W(110), with half a layer of O in threefold hollows (2×1), reaction MoCl5 → MoCl4* + Cl* at a full inhibitor layer of butanethiol (bound by BuSH → C4H9S* + ½ H2; 5.3 per nm²), less one molecule per cell,, 1.70 nm² cell, gas at 10 Pa by transition-state theory on r²SCAN+rVV10 (remark: not checked against measurements; an unconfirmed saddle; each molecule is taken to wait as the bound ion; the adsorbed precursor is ionized, so this holds only at about one per cell; the reference layer relaxed to a lower form; with estimated vibrations) -> log10 of the prefactor of the reaction from the adsorbed state in s⁻¹ (400 °C) 12.4, log10 of the rate constant of the reaction from the adsorbed state in s⁻¹ (400 °C) 6.5